1. low-density non-crystalline InGaZnO4 (mass density 5.24 g/cm³), O atom (bonded to 3 In and 1 Ga; 2.37 Å from the defect) at an O vacancy (charge +2; the missing O was bonded to 2 In and 1 Ga; nearest metals In at 2.4 Å, Ga at 2.5 Å, In at 2.6 Å, Ga at 3.2 Å and In at 3.4 Å): r²SCAN (remark: not checked against measurements; a learned potential made the glass; without the cell's charged background, about 0.2 eV higher per unit of positive charge; with the core hole its sign may differ) initial-state O 1s core-level binding energy shift relative to the O average in the defect-free film 0.80 eV, ΔEB(O 1s, initial state) with respect to the same site in the defect-free cell 0.68 eV